Computed values

We ran r²SCAN+SOC on BaAuP in P63/mmc (remark: The undoped crystal's own electrons and holes change the coefficient by 10 μV/K or more up to 10²⁰ per cm³ at 300 K, up to 10²⁰ at 600 K and up to 10²⁰ at 900 K, and the second set's often at heavier doping and lower temperature too. Those values, of which some even have their sign reversed, hang on the overlap, and on giving electrons and holes the same relaxation time. r2SCAN can close a real gap) and found that its intrinsic Seebeck coefficient at 300 K with DOS scattering is -3 μV/K.